Computed values

According to DFT-LDA, rock-salt SeSn (remark: without LO-TO splitting) has a highest zone-center phonon frequency of 45 cm-1.
At the r2SCAN meta-GGA level, tetragonal AgCuPbSe4Zn [No. 82] (remark: without LO-TO splitting) shows a highest zone-center phonon frequency of 203 cm-1.
At the DFT (PBEsol) level, rhombohedral Fe2MnPt [No. 166] (remark: not the ground state) shows a calculated band gap of 0.0 eV.
At the r2SCAN meta-GGA level, rhombohedral ordered PbS0.8Te0.2 [No. 166] (+2% biaxial strain in the (11-20) plane) shows a calculated smallest direct gap of 0.803 eV.
At the PET-MAD-S 1.6 (machine-learned potential) level, rhombohedral BaLi2Na2P2 [No. 166] shows a shear modulus (Hill average) of 29.06 GPa, a Young's modulus (Hill average) of 68.43 GPa, an elastic constant C11 of 80.45 GPa, an elastic constant C12 of 16.92 GPa, an elastic constant C13 of 13.36 GPa and an elastic constant C33 of 70.91 GPa.
According to DFT (PBEsol), tetragonal Ru6TaW [No. 123] has a density of states within about 0.2 eV of the Fermi level of 1.044 states/eV per atom, a shear modulus (Hill average) of 166.1 GPa, a Young's modulus (Hill average) of 425.0 GPa, an elastic constant C11 of 472.3 GPa, an elastic constant C12 of 248.4 GPa and an elastic constant C13 of 244.2 GPa.
At the r2SCAN meta-GGA level, tetragonal HgSe [No. 136] (on the lattice of HgS) shows a mean distance to the nearest neighbour of 2.524 Å and a mean distance from the Se site to its 4 nearest neighbours of 2.578 Å.
At the MACE-MPA-0 (machine-learned potential) level, orthorhombic Co4GdLaLu2Si4 [No. 44] shows a shear modulus (Hill average) of 47.14 GPa, a Young's modulus (Hill average) of 120.8 GPa, a highest zone-centre vibration of the computed cell of 331.4 cm⁻¹, an energy of mixing from LaLuCo2Si2 and GdLuCo2Si2 in the Imma structure of 5.438 meV/atom, a Poisson's ratio (Hill average) of 0.281 and a longitudinal speed of sound in a polycrystal of 4.472 km/s.
According to r2SCAN meta-GGA, ZnSn4SeTe4 [I4mm] has a density of states within about 0.2 eV of the Fermi level of 0.079 states/eV per atom.
According to HSE06 hybrid DFT, rhombohedral AlFe2La [No. 166] has a calculated band gap of 0.0 eV.
At the DFT (PBEsol) level, ScZn3AlO6 [R3m] shows a lowest optical phonon at the zone centre (negative if imaginary) of 60.51 cm⁻¹, a mean electronic relative permittivity of 4.221, a long-wavelength refractive index (mean over directions) of 2.055 and a birefringence (extraordinary less ordinary index) of -0.040.
At the r²SCAN+rVV10 level, orthorhombic LaNNiO [No. 47] shows a volume of 13 Å³/atom.
At the HSE06 hybrid DFT level, YAuSSe [Cmm2] shows a volume of 23 Å³/atom.
According to DFT-LDA, tetragonal FH2MgRb [No. 123] (+2.25% uniaxial strain along [110], other dimensions held) has an energy relative to the unstrained cell of 2.199 meV/atom and a uniaxial stress, positive in tension of 2.392 GPa.
At the PET-MAD-S 1.6 (machine-learned potential) level, tetragonal Hg4S2SeTe [No. 115] shows a shear modulus (Hill average) of 13.82 GPa, a Young's modulus (Hill average) of 37.82 GPa, an elastic constant C11 of 73.42 GPa, an elastic constant C12 of 28.25 GPa, an elastic constant C13 of 42.82 GPa and an elastic constant C33 of 56.61 GPa.
According to optPBE-vdW, Na2Li4PSb [Pmm2] has a formation energy of -0.6 eV/atom.